DFT results

Q: What does hybrid DFT (HSE06) give for O vacancy close to the Al0.25Ga0.75N(0001)/Al2O3 interface (interface 1: amorphous Al2O3 on the (0001) Ga-terminated face of Al0.25Ga0.75N, site 1.1 Å into the Al2O3, bonded to 2 Al + 1 Ga) (remark: one site in one model; a metastable level; this method missed its lab check; includes rebonding)?
A: The vertical transition level relative to the valence band maximum of Al0.25Ga0.75N, q = +1 → 0 is 3.79 eV, the E_relax after vertical transition (+1 → 0) is 1.20 eV, the vertical transition level relative to the valence band maximum of Al0.25Ga0.75N, q = 0 → +1 is 1.21 eV, the E_relax after vertical transition (0 → +1) is 1.39 eV and the mass-weighted distortion ΔQ (+1/0) is 4.3 amu^½ Å.

Task: estimate the hybrid DFT (HSE06) result for interstitial H near the interface of Si3N4 on the polar faces of Al0.25Ga0.75N (5.8 Å into the Al0.25Ga0.75N from interface 2, the N face, (000-1), of Al0.25Ga0.75N against Si3N4, bonded to 1 N at charge +1, bonded to 3 Al at charge -1) (remark: one site in one model; a metastable level; the H stays a proton, with its electrons on the stack's own atoms; its depth differs with its charge; this method missed its lab check; includes rebonding).
Answer: vertical transition level relative to the valence band maximum of Al0.25Ga0.75N, q = -1 → 0 0.78 eV, E_relax after vertical transition (-1 → 0) 1.08 eV and mass-weighted distortion ΔQ (0/-1) 5.8 amu^½ Å